According to DFT (r2SCAN), Mn3Co3Ni2 (space group Immm) (+1% biaxial strain in the (100) plane) has a net magnetization of 1.80 Bohr magnetons per atom.
At the hybrid DFT (HSE06) level, trigonal Pb1 Sn4 (space group P3̄m1, #164) (remark: doubtful: it includes the strain energy of another functional's geometry) shows an enthalpy of formation of 0.15 eV per atom.
According to SevenNet-l3i5 (machine-learned potential), cubic Ca1 Zn1 (space group Pm3̄m, #221) has an enthalpy of formation of -0.24 eV per atom.
At the DFT (r2SCAN) level, monoclinic Ag6 Au1 Cu3 (space group C2, #5) shows a computed E_gap of 0.00 eV.
At the r²SCAN+SOC level, hexagonal N4 Ru1 Ti2 Zr1 (space group P6̄m2, #187) shows a volume per atom of 10.5 Å^3/atom.
At the DFT (r2SCAN) level, BaSrZrTiO6 (space group F-43m) shows a lattice parameter a of 8.129 Å, a density of 5.688 g cm⁻³, a ⟨d_NN⟩ of 2.166 Å, a distance from strontium to the closest atom in its first coordination shell of 2.875 Å and a longest Sr bond length in the first coordination shell of 2.875 Å.
At the DFT (r2SCAN) level, L10 NiPt (space group P4/mmm) shows a volume per atom of 13.1 Å^3/atom.
According to DFT-PBEsol, monoclinic Br2 Cl1 Cs2 I1 Pd1 (space group Pm, #6) has a hole effective mass m_h* harmonically averaged over directions of 2.281 mₑ, an isotropic shear modulus μ (Hill approximation) of 5.72 GPa, a polycrystalline Young's modulus (Hill) of 14.28 GPa, a Poisson's ratio (Voigt–Reuss–Hill average) of 0.249 and a polycrystalline P-wave velocity of 2.058 km s⁻¹.
At the HSE06+D3(BJ) level, triclinic C₁₄H₄S₁₂ (space group P1̄, #2) (remark: doubtful: it includes the strain energy of another functional's geometry) shows an enthalpy of formation of 0.24 eV per atom.
At the HSEsol level, trigonal N3 Y2 Zr1 (space group P3̄m1, #164) shows a density of states within about 0.2 eV of the Fermi energy of 0.155 states/eV per atom.
According to DFT-PBEsol, tetragonal Co7 Mn1 (space group I4/mmm, #139) has an enthalpy of formation of 0.11 eV per atom.
According to SCAN+rVV10, Sb3S4 (space group C2/m) has a volume per atom of 24.8 Å^3/atom.
At the HSE06+D3(BJ) level, monoclinic Hf1 Sn1 Te8 Zr2 (space group P2/m, #10) shows a computed E_gap of 0.00 eV.
According to TM, monoclinic C₅H₅BO₄ (space group P2₁/c, #14) ((001) in-plane biaxial strain of -2.4%) has a computed E_gap of 2.43 eV.
At the DFT (r2SCAN) level, anticotunnite Mg₂Ge (+1.6% biaxial strain in (001), no Poisson relaxation) shows a ⟨d_NN⟩ of 2.707 Å, a distance from germanium to the closest atom in its first coordination shell of 2.659 Å and a longest Ge bond length in the first coordination shell of 3.135 Å.
At the r²SCANh level, In6Al3GaP10 (space group Pm) (-1.5% biaxial strain in the (100) plane) shows a computed E_g^dir of 2.028 eV.
According to MACE-MPA-0 (machine-learned potential), orthorhombic Fe1 La2 Sn1 (space group Pnma, #62) (remark: doubtful: it relaxed to a cell whose proportions differ from the given one's by over 8%; without LO-TO splitting) has a highest-frequency Γ mode without LO–TO splitting of 152 1/cm.
At the DFT-PBEsol level, Cr2Co3Sn2 (space group R3m) (+2% biaxial strain in the (0001) plane) shows a density of states within about 0.2 eV of the Fermi energy of 1.089 states/eV per atom, a spin polarization near E_F of 87.67 %, a max. atomic spin moment m_s of 2.486 μB, a strain energy of 10.64 meV atom⁻¹ and an average in-plane normal stress (+ tensile, − compressive) of 6.026 GPa.
According to DFT (LDA), triclinic C₄H₆Cl₁₀Si₄ (space group P1̄, #2) has a hole effective mass m_h* harmonically averaged over directions of 1.912 mₑ.
At the hybrid DFT (HSE06) level, orthorhombic O6 Pb1 Sn1 Ti2 (space group Amm2, #38) shows a computed E_gap of 2.60 eV.
At the hybrid DFT (HSE06) level, tetragonal Ga5 Rh1 U1 (space group P4/mmm, #123) (uniaxial strain ε = +1.6% along [100]) shows a volume per atom of 17.9 Å^3/atom.
At the DFT-PBEsol level, tetragonal Cr1 Ga1 Ni2 (space group P4/mmm, #123) shows a density of states within about 0.2 eV of the Fermi energy of 0.733 states/eV per atom, an avg. Fermi velocity v_F of 2.972 10⁵ m/s, a spin polarization near E_F of 20.72 %, an isotropic shear modulus μ (Hill approximation) of 73.66 GPa, a polycrystalline Young's modulus (Hill) of 194.1 GPa and an elastic tensor component C11 of 237.4 GPa.
According to DFT (r2SCAN), rhombohedral Ca1 Ge1 O8 Se2 (space group R3̄m, #166) has a hole effective mass m_h* harmonically averaged over directions of 1.478 mₑ.
According to MACE-MPA-0 (machine-learned potential), orthorhombic As1 B4 P1 Sb2 (space group Amm2, #38) has an isotropic shear modulus μ (Hill approximation) of 51.92 GPa, a polycrystalline Young's modulus (Hill) of 138.0 GPa, a Poisson's ratio (Voigt–Reuss–Hill average) of 0.329, an empirical-model Hv of 7.840 GPa, a polycrystalline P-wave velocity of 6.216 km s⁻¹ and a polycrystalline transverse sound velocity of 3.141 km s⁻¹.
According to DFT-PBEsol, SrSn2Se3 (space group Immm) has a computed E_g^dir of 0.677 eV.
According to HSEsol, tetragonal Al2 Ir3 Mo1 (space group P4/mmm, #123) has a computed E_gap of 0.00 eV.
At the PET-OMat-S (machine-learned potential) level, Sc2Al3SiGe (space group P-1) (+4.5% biaxial strain in the (001) plane, other dimensions held) shows a strain energy of 40.59 meV atom⁻¹ and an average in-plane normal stress (+ tensile, − compressive) of 7.303 GPa.
At the DFT-PBEsol level, rhombohedral Ag1 As2 K4 Rb1 (space group R3̄m, #166) shows a volume per atom of 32.1 Å^3/atom.
According to DFT-PBEsol, L12 Pt₃Ag (uniaxial strain ∥ [111]: +2.25%, transverse dimensions constant) has a computed E_gap of 0.00 eV.
At the PET-OMat-S (machine-learned potential) level, tetragonal Sc1 Tl5 Zr4 (space group P4/mmm, #123) shows a volume per atom of 23.0 Å^3/atom.
According to N12, orthorhombic Cu1 In5 Ni2 (space group Imm2, #44) (at p = 12 GPa) has a density of states within about 0.2 eV of the Fermi energy of 0.373 states/eV per atom.
According to hybrid DFT (HSE06), NpBi2 (space group Cmce) has a net magnetization of 1.31 Bohr magnetons per atom.